First-principles data

* CuSeCl5 (space group No. 5): r²SCAN+U+rVV10 net magnetization 0.00 Bohr magnetons per atom
* nickel(II) stannate (NiSnO3) (space group No. 148): r²SCAN+rVV10 net magnetization 0.00 Bohr magnetons per atom
* La2AsCl2 (space group No. 166): vdW-DF3-opt2 net magnetization 0.00 Bohr magnetons per atom
* MgHfTaN3 (space group No. 187): r²SCAN net magnetization 0.00 Bohr magnetons per atom
* PrAu2Al3 (space group No. 191): r²SCAN (remark: 4f moments left out) net magnetization 0.00 Bohr magnetons per atom
* Zn4Se3S (space group P-43m): r²SCAN net magnetization 0.00 Bohr magnetons per atom
* Sc4TiTaMo4C10 (space group No. 166): r²SCAN net magnetization 0.00 Bohr magnetons per atom
* CaLa2Cu2ZnSb4 (space group No. 122): r²SCAN net magnetization 0.00 Bohr magnetons per atom
* Mg2HgTe3 (space group No. 156): r²SCAN+rVV10 net magnetization 0.00 Bohr magnetons per atom
* K4Dy3BiSe8 (space group No. 166): r²SCAN (remark: 4f moments left out) net magnetization 0.00 Bohr magnetons per atom
* zincblende germanium carbide: r²SCAN+rVV10 net magnetization 0.00 Bohr magnetons per atom
* AlSiTe (space group No. 166): optB86b-vdW net magnetization 0.00 Bohr magnetons per atom
* CaAl2Sb2 (space group No. 166): r²SCAN+rVV10 net magnetization 0.00 Bohr magnetons per atom
* molybdic oxide (MoO3) (space group No. 176): r²SCAN+U net magnetization 0.00 Bohr magnetons per atom
* Ta5VRe4 (space group No. 123): r²SCAN net magnetization 0.00 Bohr magnetons per atom
* BiRhO3 (space group R3c): HSE net magnetization 0.00 Bohr magnetons per atom